Simulation summary

AgCu2In (F-43m) by DFT-r2SCAN -> mean density of states in a window of roughly ±0.2 eV centred on E$_F$ 0.253 states/eV per atom, average v$_F$ 13.50 10⁵ m/s
L12 Fe$_3$Pd (No. 221) by vdW-DF-cx -> mean density of states in a window of roughly ±0.2 eV centred on E$_F$ 1.097 states/eV per atom, average v$_F$ 3.184 10⁵ m/s, spin polarization ratio near the Fermi energy -68.95 %, highest spin magnetic moment among all atomic sites 2.681 μ_B